Simulation summary

methylated a-SiO2 slab modeling SiOCH, bearing 2.8 Si-CH3 groups and 1.4 OH groups per nm², reaction O-H* + Ru(EtCp)2 → O-Ru(EtCp)* + EtCpH (Ru(EtCp)2 = bis(ethylcyclopentadienyl)ruthenium) at a full inhibitor layer of acetic acid (bound by AcOH + OH* → C2H3O2* + H2O; 0.7 per nm²), surface cell area 1.45 nm², p = 10 Pa / transition-state theory on rev-vdW-DF2//r2SCAN+rVV10 (remark: not checked against measurements; one patch of a glass that a learned potential made; the slab may have a lower form; with estimated vibrations) / Arrhenius activation energy at 250 °C, relative to the adsorbed state: 2.22 eV / log10 k_fwd (k_fwd in s⁻¹, adsorbed reactant) at 250 °C: -8.2 / log10 of the backward rate constant (s⁻¹) at 250 °C: 7.9 / Ea for desorption of the gaseous product (Arrhenius, 250 °C): 1.37 eV / log10 of the desorption rate constant of the gaseous product in s⁻¹ at 250 °C: 6.1 / log10 of the probability of reaction per gas-surface collision at 250 °C: -23.5